Calculated properties

formula & space group & theory & remark & energy of formation [eV/atom] \\
\hline
CaPdH$_6$ & R$\bar{3}$m, #166 & RPA@r2SCAN & - & -0.2 \\
Cs$_2$SrF$_4$ & I4/mmm, #139 & rev-vdW-DF2 & doubtful: it includes the strain energy of another functional's geometry & -3.3 \\
Y$_2$TeSe$_3$ & P$\bar{4}$m2, #115 & DFT-PBEsol & - & -1.5 \\
Sr$_2$MgTeO$_6$ & C2/m, #12 & MACE-MPA-0+D3(BJ) (machine-learned potential) & - & -2.6 \\